the third transition state in the aqueous cleavage of the Ge-O bond of GeF3-OSiH3 (a cluster model of SiGe's oxide) by acid hydrolysis with H3O⁺, 3 further explicit waters, etchant at 1 mol/L, associative path; at this point: H transfer | ωB97M-V/SMD//B3LYP-D4 | Ge-O Wiberg bond order (bond to the leaving group): 0.51 | IAO charge on the central Ge atom: 1.86 e | q_IAO(leaving O): -0.86 e
the first intermediate in the aqueous cleavage of the Ge-O bond of GeF3-OSi(OH)3 (a cluster model of a silicate of Ge) by water, 3 further explicit waters, in pure water, associative path; at this point: adduct | ωB97M-V/SMD//B3LYP-D4 | Ge-O Wiberg bond order (bond to the leaving group): 0.73 | IAO charge on the central Ge atom: 1.91 e | q_IAO(leaving O): -0.98 e